DFT results

compound  symmetry  case  method  remark  EA [eV]
Al3PAs2(100)  C2  thickness t = 11.9 Å  HISS  -  4.2
V2Se3(010)  P-1  thickness t = 13.2 Å  HSEsol  not the ground state; doubtful: this k-mesh is coarse for a metal  5.2
HfGeO4(100)  P-421m  thickness t = 4.6 Å  r2SCAN  -  4.6
BaZrN2  -  thin (100)-oriented layer, ~10 Å thick, outermost Ba replaced by Pb  vdW-DF3-opt2  -  3.0
BaMg2Bi2(101)  I4/mmm  thickness t = 13.2 Å  HISS  -  3.5
Rb2NaCrF6  Fm-3m  (110) surface, 11.9 Å film  LDA  -  3.1
Sr4PbS5  I4/m  (110) surface, 20.0 Å film  r2SCAN  -  1.3
BaCuMnSe3  Cmcm  (110) surface, 3.8 Å film  HSE06  -  4.5
HgGeS  P3m1  (11-20) surface, 5.3 Å film  HSE06  -  4.0
GeRhTe3  -  sheet  r2SCAN  -  4.3
Cs2Cd2OSe2(010)  C2/m  thickness t = 10.8 Å  r2SCAN  -  2.5
MgAg2TiSe4(100)  I-4  thickness t = 14.8 Å  mTASK  -  4.9